{"compound": "Sc2InTe", "space_group": "R-3m", "method": "GGA-PBEsol", "remark": "without LO-TO splitting", "highest optical phonon frequency at Γ [1/cm]": 241}